First-principles data

At the PBEsol level, LaBiAl₂O₆ (P4₂/mcm) (remark: doubtful: it includes the strain energy of another functional's geometry) shows an E − E(I4̄2m ordering) of 2.495 meV atom⁻¹.